Simulation summary

Calculations on a (11-20) slab of InAl2P2As (P3m1) (film thickness 4.0 Å) with DFT (PBE) yield an EA of 3.82 eV.

With DFT (PBEsol), we obtain for cobalt incorporated on the nickel sublattice in NiSi2 (Fm-3m) (doped with 6.25% cobalt) (remark: doubtful) a N(E) within ~0.4 eV of EF of 0.309 states/eV per atom.